## methylated amorphous SiO$_{2}$ as a model for SiOCH, with 2.8 Si–CH$_{3}$ nm⁻² and 1.4 OH nm⁻², reaction O-H* + Ti(NMe2)4 → O-Ti(NMe2)3* + HNMe2 (Ti(NMe2)4 = tetrakis(dimethylamido)titanium), 1.45 nm² surface unit cell, gas-phase pressure of 10 Pa
transition-state theory on ωB97M-V//r2SCAN+rVV10 results
remark: r2SCAN+rVV10 missed its lab check on sticking probabilities; an upper limit; no saddle was found; one patch of a glass that a learned potential made; the slab may have a lower form
common logarithm of the net per-site reaction rate in s⁻¹ at 150 °C, competition from other reactions ignored: 4.2
common logarithm of the net per-site reaction rate in s⁻¹ at 250 °C, competition from other reactions ignored: 4.2
common logarithm of the net per-site reaction rate in s⁻¹ at 350 °C, competition from other reactions ignored: 4.1
common logarithm of the net per-site reaction rate in s⁻¹ at 450 °C, competition from other reactions ignored: 4.1